{"formula": "a free-standing (001) film of 6 cation layers cut from tetragonal (P42/nmc) HfO2", "case": "indexed on a 3.6 × 3.6 × 5.2 Å cell, with 1 NH3 taken up on each face per 25 Å² cell", "xc": "HSE06 on r²SCAN+rVV10 geometries", "remark": "not checked against measurements; the film left that phase as it relaxed, and what it became depends on the search; the bare film is only metastable", "energy change from the bare film (per NH3 taken up, negative if favorable) [eV]": -1.585}
{"formula": "diffusion of the pair of substitutional Ti and a vacancy on Si sites along the (110) twin boundary in MnP-type NiSi", "xc": "PBEsol", "remark": "not checked against measurements", "segregation energy from the same defect in bulk NiSi (negative if bound) [eV]": -1.50}
{"formula": "tetragonal Nb4N3", "sg": "I4/mmm", "case": "Mn interstitial migration", "xc": "optB86b-vdW on r²SCAN geometries", "remark": "not checked against measurements; a lower path may be missing", "migration barrier (in all three dimensions) [eV]": 2.54, "solution energy at the highest saddle (against bulk Mn) [eV]": 6.32}
{"formula": "H interstitial near the amorphous SiO2/monolayer MoS2 interface", "case": "0.4 Å into monolayer MoS2 from interface 2, bonded to 1 O in charge state +1 and to 1 S in charge state -1", "xc": "HSE06+D3(BJ)", "remark": "one site in one model; this method missed its lab check", "transition level above valence band of monolayer MoS2 (+1/-1) [eV]": 1.98, "transition level below conduction band of monolayer MoS2 (+1/-1) [eV]": 0.14, "transition level above valence band of amorphous SiO2 (+1/-1) [eV]": 4.75, "transition level below conduction band of amorphous SiO2 (+1/-1) [eV]": 2.72}
{"formula": "4H-SiC", "sg": "P63mc", "case": "P on C's site next to Ti on Si's site, in its lowest form at each charge", "xc": "r2SCAN", "remark": "not checked against measurements", "transition level above valence band (+1/0) [eV]": 2.06, "pressure coefficient of the transition level's height above the valence band (+1/0) [meV/GPa]": 8, "pressure coefficient of the transition level's depth below the conduction band (+1/0) [meV/GPa]": -6}
{"formula": "homogeneous gas-phase protolytic reaction between Ru(CH3O)F4 and CH3OH producing Ru(CH3O)2F3 and HF", "xc": "ωB97M-V//ωB97X-D3(BJ)", "remark": "this method missed its lab check on activation energies; spin-contaminated", "activation enthalpy at 298 K (from separated reactants, doublet path) [kJ/mol]": -22.5}
{"formula": "θ-Al2O3", "sg": "C2/m", "case": "H–H complex (H_i–H_i), charge -1, spin 1/2, about C1 symmetry, nucleus: O with 3 Al at 1.76 to 1.83 Å, 2.53 Å from the atom with the most spin", "xc": "HSE06", "remark": "this charge is never the stable one", "net p spin on the atom (in its PAW sphere) [electrons]": 0.029}
{"formula": "alpha-GaN", "case": "As–B complex (As_N–B_Ga), M_tot = 0 μ_B at q = +2, M_tot = 1 μ_B at q = +1", "xc": "DD-r²SCAN + one-dimensional multiphonon theory with HSE06 coupling", "remark": "one vibration describes it poorly; such values missed their lab check badly, and real capture can be far faster", "direct multiphonon capture cross-section at 300 K (hole capture at charge +1) [cm²]": 8.3e-16}
{"formula": "short-circuited TiN(111)/wz-Al0.67Sc0.33N(0001)/TiN(111) heterostructure with each electrode terminated by its Ti plane", "case": "8 cation planes thick, ordered alloy with zigzag chains of the rarer cation, rock-salt TiN strained to fit the film, abrupt single-domain model, with 1/3 H added for each outermost cation at its top interface, at the bottom electrode", "xc": "RPBE on r²SCAN+rVV10 geometries", "remark": "the same calculation in r2SCAN+rVV10 missed its lab check; the electrode is strained by up to 5.6%; includes any change in the interface's bonding", "change in the electron barrier on polarization switching (pointing away from the electrode minus toward it) [eV]": -1.01}
{"formula": "dissociation of adsorbed CH3CH2OH into adsorbed CH3CH2O and H on F-precovered Ru(0001) (11.8 F atoms per nm²)", "case": "simulation cell of 1.02 nm² in the surface plane", "xc": "harmonic transition-state theory on RPBE//rev-vdW-DF2", "log10 of the forward rate constant in s⁻¹ (200 °C)": -7.4, "log10 of the forward rate constant in s⁻¹ (300 °C)": -3.8, "log10 of the forward rate constant in s⁻¹ (400 °C)": -1.2, "log10 of the backward rate constant in s⁻¹ (300 °C, per site at unit coverages)": 8.0, "log10 of the reaction probability per collision from the gas (300 °C, if the layer doesn't block it)": -16.7}
{"formula": "second activated complex formed as HCl splits the hafnium–oxygen bond of HfF3-OHf(OH)3 (a cluster mimicking HfO2) in aqueous solution", "case": "3 further explicit waters, etchant at 1 mol/L, its parts already together, a path on which the metal first binds the new group; at this point: Hf-O breaks", "xc": "B3LYP-D4/C-PCM", "Hf-O distance (bond to the leaving group) [Å]": 3.255, "magnitude of the imaginary frequency [cm-1]": 84}
{"formula": "amorphous Ga-Zn-O with Ga:Zn = 1:5", "case": "O atom (of a hydroxyl; neighbours Zn at 1.95 Å (which has 4 O), Zn at 2.03 Å (4 O); H at 0.967 Å; 0.97 Å from the defect) at interstitial H (charge -1; as a hydroxyl; nearest metals Zn at 2.5 Å, Zn at 2.5 Å, Zn at 3.3 Å, Zn at 3.4 Å and Zn at 3.6 Å)", "xc": "r2SCAN", "remark": "such values missed their lab check; a learned potential made the glass; it may ionize in a larger cell; metals trap two of the electrons, and in HSE06 such forms are almost never as stable as charge +1; the sign means little, as η is near 1", "quadrupole coupling C_Q of ¹⁷O [MHz]": 7.11, "field-gradient asymmetry η": 0.92}
{"formula": "otherwise H-passivated Ge(110) surface", "case": "reaction SiH2CH3* + H* → SiH2* + CH4(g) (elimination from an adsorbed fragment; the group's CH3 leaves with the other site's H) at two bonded surface atoms (Ge-SiH2CH3 and Ge-H), 1.36 nm² slab cell", "xc": "HSE06-D3(BJ)//r²SCAN+rVV10", "remark": "not checked against measurements", "activation barrier (from the start of the path) [eV]": 2.57}
{"formula": "reaction RhCp(CO)2* → Rh(CO)2* + (Cp)* on Rh(211) precovered with 7.9 NH per nm²", "case": "simulation cell of 1.78 nm² in the surface plane", "xc": "harmonic transition-state theory on RPBE//rev-vdW-DF2", "remark": "may be too fast, as any rise to the separated fragments isn't counted", "log10 of the reaction probability per collision from the gas (300 °C, if the layer doesn't block it)": -9.5}
{"formula": "ordered Hf0.5Zr0.5O2", "sg": "Pc", "case": "C–Mg complex (C_O–Mg_Hf), polar orthorhombic phase, Hf and Zr in alternate (001) planes, charge -1, spin 1/2, on the O site with 2 Hf and 1 Zr at a mean 2.11 Å, about C1 symmetry, nucleus: O with 1 C at 1.40 Å, 1 Mg at 2.01 Å and 1 Zr at 2.14 Å, 1.4 Å from the atom with the most spin", "xc": "HSE06", "isotropic ¹⁷O hyperfine coupling a [MHz]": -15.3, "axial ¹⁷O hyperfine coupling b (A∥ = a + 2b) [MHz]": -20.5, "quadrupole coupling eQVzz/h of ¹⁷O [MHz]": -7.56, "field-gradient asymmetry η": 0.64, "net spin on the atom (in its Voronoi cell) [electrons]": 0.118, "net s spin on the atom (in its PAW sphere) [electrons]": 0.002}
{"formula": "β-Ga2O3", "sg": "C2/m", "case": "vanadium (V, which isn't a vacancy) on Ga's site, on the Ga site with 6 O neighbours at a mean 2.00 Å, net spin 1 μB at charge +1 and 2 μB at charge 0", "xc": "HISS + one-dimensional multiphonon theory with HSE06 coupling", "remark": "the host also self-traps holes; other routes probably dominate; such values missed their lab check badly, and real capture can be far faster", "direct multiphonon capture cross-section at 300 K (hole capture at charge 0) [cm²]": 1.2e-22}
{"formula": "amorphous In-Ga-O with In:Ga = 1:2", "case": "O atom (bonded to 1 In and 2 Ga; 2.57 Å from the defect) at an O vacancy holding one H (charge -1; as H on metal; the missing O was bonded to 3 Ga; nearest metals Ga at 1.9 Å, Ga at 2.2 Å, Ga at 2.5 Å, Ga at 2.5 Å and Ga at 2.9 Å)", "xc": "r2SCAN", "remark": "such values missed their lab check; a learned potential made the glass; metals trap two of the electrons, and in HSE06 such forms are almost never as stable as charge +1; includes a lasting rearrangement of the glass", "quadrupole coupling C_Q of ¹⁷O [MHz]": 4.39, "field-gradient asymmetry η": 0.19}
{"formula": "cubic La2O3", "sg": "Ia-3", "case": "interstitial Au", "xc": "G₀W₀@r²SCAN + r²SCAN relaxation energies", "remark": "a lower state may be missing; spin-orbit coupling matters here, and is left out; less sure for a partly filled d or f shell; r2SCAN misplaces the host's 4f levels; the carriers may be the host's own; the host's gap may be too narrow; the guest may have taken a host atom's site; not converged with the cell's size; not checked against measurements", "transition level above valence band (+1/-1) [eV]": 3.18}
{"formula": "amorphous indium gallium zinc oxide with an atomic ratio of In:Ga:Zn = 5:1:3", "case": "O atom (bonded to 4 In; 3.03 Å from the defect) at an O vacancy (charge +2; the missing O was bonded to 2 In and 2 Zn; nearest metals Zn at 1.8 Å, Zn at 2.0 Å, In at 2.4 Å, In at 2.4 Å and Ga at 3.1 Å)", "xc": "r2SCAN", "remark": "not checked against measurements; a learned potential made the glass; includes a lasting rearrangement of the glass; without the cell's charged background, about 0.2 eV higher per unit of positive charge; with the core hole its sign may differ", "initial-state O 1s binding-energy shift (relative to its element's mean in the defect-free film) [eV]": 0.22, "initial-state O 1s binding-energy shift (relative to the same atom without the defect) [eV]": -0.05}
{"formula": "hexagonal WC", "sg": "P-6m2", "case": "S interstitial, S_C plus the kicked-out C atom, p_S2 = 1 bar, competing compounds not considered", "xc": "PBEsol on rescaled r²SCAN geometries", "remark": "not checked against measurements", "log10 of the solubility in S atoms per host atom (100 °C)": -71.7, "log10 of the solubility in S atoms per host atom (400 °C)": -41.9, "log10 of the solubility in S atoms per host atom (800 °C)": -28.0}
{"formula": "one N atom on free-standing graphene with a divacancy whose 4 rim atoms each carry one H", "case": "in its as-landed position", "xc": "r²SCAN+rVV10", "remark": "an electronic state is unsure", "distance from the sheet's mid-plane [Å]": 0.61, "Bader charge of N [e]": -0.79, "magnetic moment in the PAW sphere of N [μB]": 0.66, "shortest distance from the guest N to the sheet's C [Å]": 1.47, "largest displacement of an atom of the sheet [Å]": 1.49, "net spin moment [μB]": 1}
{"formula": "alpha-quartz SiO2", "case": "C–K complex (C_O–K_i), spin-polarized, total moment 1 μB at charge state +2 and 2 μB at charge state +1, not the lowest-energy structure but a metastable one at charge state +1", "xc": "r2SCAN", "remark": "it has rearranged away from the named sites; a lower electronic state was found; from an extrapolated curve; such values missed their lab check", "relaxation energy (charge +2, from the geometry of charge +1) [eV]": 2.18}
{"formula": "amorphous indium gallium zinc oxide with an atomic ratio of In:Ga:Zn = 2:3:1", "case": "Zn atom (bonded to 4 O at 1.86 to 2.05 Å), quenched structure 5, no defects", "xc": "HSE06 on r²SCAN geometries", "remark": "such values missed their lab check; a learned potential made the glass", "quadrupole coupling C_Q of ⁶⁷Zn [MHz]": 27.1}
{"formula": "gaseous Ni(Me-amd)Cl", "case": "Me-amd: N,N'-dimethylacetamidinate", "xc": "ωB97X-D3(BJ)", "dipole moment [D]": 6.58}
{"formula": "amorphous indium gallium zinc oxide with an atomic ratio of In:Ga:Zn = 1:4:1", "case": "Ga atom (bonded to 4 O; to 5 O without the defect; 3.53 Å from the defect) at an O vacancy holding two H (charge 0; as two H on metals; the missing O was bonded to 2 Ga and 1 Zn; nearest metals Ga at 1.8 Å, Ga at 2.4 Å, Zn at 2.6 Å, Ga at 3.0 Å and Ga at 3.6 Å)", "xc": "r2SCAN", "remark": "not checked against measurements; a learned potential made the glass; includes a lasting rearrangement of the glass; with the core hole its sign may differ", "initial-state Ga 1s binding-energy shift (relative to its element's mean in the defect-free film) [eV]": 0.34, "initial-state Ga 1s binding-energy shift (relative to the same atom without the defect) [eV]": 0.36}
{"formula": "phosphosilicate glass with one P to eight Si (modelled as Si32P4O74)", "case": "reaction P-O + HBr → P-Br + H-O of one molecule with one P-O bond, lowest found in a search over such bonds", "xc": "r²SCAN on r²SCAN+rVV10 geometries", "remark": "the same calculation in r2SCAN+rVV10 missed its lab check on reaction energies; the glass is a bond-switching model", "reaction energy (from the free gas and the empty glass, negative if favourable) [eV]": 0.18}
{"formula": "amorphous Ga-Zn oxide (Ga:Zn = 1:2)", "case": "Zn atom (bonded to 4 O; 3.20 Å from the defect) at an O vacancy holding one H (charge +1; as H on metal; the missing O was bonded to 1 Ga and 3 Zn; nearest metals Ga at 1.9 Å, Zn at 2.0 Å, Zn at 2.5 Å, Zn at 2.6 Å and Zn at 3.5 Å)", "xc": "r2SCAN", "remark": "not checked against measurements; a learned potential made the glass; without the cell's charged background, about 0.2 eV higher per unit of positive charge; with the core hole its sign may differ", "initial-state Zn 1s binding-energy shift (relative to its element's mean in the defect-free film) [eV]": -0.14, "initial-state Zn 1s binding-energy shift (relative to the same atom without the defect) [eV]": 0.06}
{"formula": "amorphous In-Ga oxide (In:Ga = 1:5)", "case": "O atom (bonded to 3 Ga; 2.88 Å from the defect) at an O vacancy holding one H (charge +1; as H on metal; the missing O was bonded to 3 Ga; nearest metals Ga at 1.7 Å, Ga at 2.1 Å, Ga at 2.2 Å, Ga at 3.4 Å and Ga at 3.6 Å)", "xc": "r2SCAN", "remark": "not checked against measurements; a learned potential made the glass; the structure isn't a minimum in HSE06; without the cell's charged background, about 0.2 eV higher per unit of positive charge; with the core hole its sign may differ", "initial-state O 1s binding-energy shift (relative to its element's mean in the defect-free film) [eV]": 0.88, "initial-state O 1s binding-energy shift (relative to the same atom without the defect) [eV]": 0.32}
{"formula": "gaseous Cr(CO)4(PH3)", "case": "name: tetracarbonyl(phosphine)chromium", "xc": "ωB97M-V//ωB97X-D3(BJ)", "C 2p share of the extra electron's orbital in the relaxed anion [%]": 34, "Cr 3d share of the extra electron's orbital in the relaxed anion [%]": 33, "O 2p share of the extra electron's orbital in the relaxed anion [%]": 15, "share of the extra electron's orbital in the relaxed anion that lies outside the free atoms' occupied shells [%]": 6, "root-mean-square radius of the extra electron's orbital in the relaxed anion [Å]": 2.0}
{"formula": "amorphous In-Zn oxide (In:Zn = 1:2)", "case": "In atom (with a share of the trapped electrons; neighbours O at 2.13, 2.18, 2.26 and 2.29 Å; nearest metal In at 3.02 Å; 2.2 Å from the defect) at an O vacancy holding one H (charge -1; as H on metal; the missing O was bonded to 3 In and 1 Zn; nearest metals In at 2.2 Å, In at 2.2 Å, Zn at 2.3 Å, In at 2.3 Å and In at 3.1 Å)", "xc": "r2SCAN", "remark": "not checked against measurements; a learned potential made the glass; it may ionize in a larger cell; metals trap two of the electrons, and in HSE06 such forms are almost never as stable as charge +1; without the cell's charged background, about 0.2 eV higher per unit of positive charge; with the core hole its sign may differ", "initial-state In 1s binding-energy shift (relative to its element's mean in the defect-free film) [eV]": 0.16, "initial-state In 1s binding-energy shift (relative to the same atom without the defect) [eV]": 0.13}
{"formula": "a-SiOCN (11 at.% H, Si40O40N18C10H14 supercell)", "case": "reaction Si-O + HBr → Si-Br + H-O of one molecule with one Si-O bond, representative scissile bond of 1.62 Å, attacked Si center bearing 3 O and 1 N, departing O 2-fold coordinated by Si with a bond angle of 120°", "xc": "r²SCAN+rVV10", "remark": "not checked against measurements; the glass is a bond-switching model", "energy of the molecule beside the bond before it reacts (relative to the free gas and the empty glass) [eV]": -0.47}
{"formula": "a-Hf0.5Zr0.5O2 on a-SiO2", "case": "O atom (bonded to 1 H at 0.97 Å, 1 Si at 1.70 Å and 1 Hf at 2.21 Å; bonded to the added H; 0.9 Å into the amorphous SiO2 from the interface) at interstitial H (charge +1; 1.7 Å into the amorphous SiO2 from the interface) in a stack", "xc": "HSE06", "remark": "one small model of the interface", "intrinsic-atomic-orbital (IAO) charge of O (ground state) [e]": -0.79}